1. Sc2InYN4 (R3m): GW (G₀W₀@r2SCAN) calculated smallest direct gap 2.493 eV
2. KLa2NbO6 (C2/m, #12), +1.5% biaxial strain in the (010) plane: GW (G₀W₀@HSE06) calculated smallest direct gap 5.824 eV